DFT results

Q: What does r2SCAN+U+rVV10 give for Cl3 Cu1 Mn1 in Pnma?
A: The maximum on-site magnetic moment is 4.47 μB, the saturation magnetisation μ_0M_s is 0.00 T and the magnetic energy difference ΔE = E_other − E_FM (lowest-energy other order) is -1 meV per magnetic atom.